## Sr$_{4}$Ag$_{2}$C$_{6}$Se$_{5}$ in P321, #150
r2SCAN+rVV10 results
crystal density: 4.89 g cm⁻³
E$_{compound}$ − E$_{competing}$ phases: 50 meV per atom
energy of cohesion: 5.44 eV/atom
Fermi-level density of states: 0.00 per eV per atom